Simulation summary

formula; symmetry; system; theory; remark; net spin moment [μ_B/atom]
PtCrSb2; P-3m1; -; PBEsol; -; 0.83
Fe5Ni; Cmmm; -; LDA; -; 2.12
IrNi3; R-3m; -; PBE; -; 0.59
PdNi; C2/m; (100) facet, 4.3 Å film; PBEsol; -; 0.58
RhCo; R-3m; (10-10) facet, 5.3 Å film; PBE; -; 1.35
Au; -; (111) film, about 12 Å thick, with Ni for the outermost Au; LDA; -; 0.21
FePtNi2; Pmmm; (110) facet, 8.4 Å film; r2SCAN; -; 1.24
barium manganese arsenide; I4/mmm; (101) facet, 11.2 Å film; PBE; not the ground state; 1.00